crystal  symmetry  method  largest thickness-shear coupling k² [%]  maximum effective transverse piezoelectric coefficient e31,f [C m⁻²]  largest energy harvesting figure of merit e31,f²/ε [GPa]
alpha-HIO3  -  r2SCAN+rVV10 and r2SCAN  20.2  0.72  6.1
CuLi2Sb  F-43m, cubic  r²SCAN  2.9  0.61  1.9
Mn2FeWO6  P1  r2SCAN+U and HSE06  7.3  1.26  7.9
AlAg2BO4  I-4, tetragonal  r²SCAN  4.2  0.70  5.4
Sc2VO8As  I-4m2, tetragonal  r²SCAN  0.3  0.34  0.63
ordered CaMgGe0.5Si0.5  P4mm, tetragonal  r²SCAN  0.0  0.01  0
Mg2ZnSe2S  Cmc21  r²SCAN  4.3  0.40  2.2
AlGaMgSe4  I-4, tetragonal  r2SCAN+rVV10 and r2SCAN  1.5  0.22  0.62
BeZnSe2  Pmn21, orthorhombic  r²SCAN  0.5  0.13  0.22
Mg2PN3  Cmc21, orthorhombic  r²SCAN  24.0  2.29  35.9
Ge7Si25  P1  r²SCAN  0.0  0.00  0
LaTiTaO6  Pna21  r²SCAN  1.5  1.13  3.0
SiS  Cmc21  r2SCAN+rVV10 and r2SCAN  0.7  0.08  0.1
CdAg2GeS4  Pmn21, orthorhombic  r²SCAN  5.7  0.47  2.5
TaInZn2N4  Pmn21, orthorhombic  r²SCAN  3.4  0.72  4.3
HgCd3Se4  Pmn21  r2SCAN+rVV10 and r2SCAN  3.0  0.37  1.2